DFT results

1. wurtzite GaN [P6₃mc], Co atom occupying a Ga lattice site (Co_Ga), charge -1, spin 3/2, about C3v symmetry, nucleus: Ga with 4 N at 1.91 to 1.96 Å, 3.18 Å from the atom with the most spin, mean of 6 alike: DD-PBE0 on HSE06 geometries nuclear quadrupole coupling constant (NQCC) of gallium-69 -12.9 MHz, local spin population from Voronoi analysis 0.005 electrons
2. beta-Ga2O3 [C2/m], N on O's site next to a vacancy of O, charge +2, spin 1/2, on the O site with 4 Ga at a mean 2.01 Å and the O site with 3 Ga at a mean 1.87 Å, about C1 symmetry, nucleus: Ga with 3 O at 1.83 to 1.87 Å and 1 N at 1.90 Å, 1.9 Å from the atom with the most spin: r²SCAN on HSE06 geometries nuclear quadrupole coupling constant (NQCC) of gallium-69 12.8 MHz, local spin population from Voronoi analysis -0.003 electrons
3. monoclinic InGaZnO₄ [P2/m], Ir atom occupying a Ga lattice site (Ir_Ga), Ga and Zn ordered in rows, charge +1, spin 1/2, about Cs symmetry, nucleus: Ga with 5 O at 1.89 to 2.23 Å, 3.16 Å from the atom with the most spin: r²SCAN on HSE06 geometries nuclear quadrupole coupling constant (NQCC) of gallium-69 9.29 MHz, local spin population from Voronoi analysis -0.002 electrons